First-principles data

1. intermetallic Ba3Zn5 (C2/m): r²SCAN formation energy per atom -0.14 eV per atom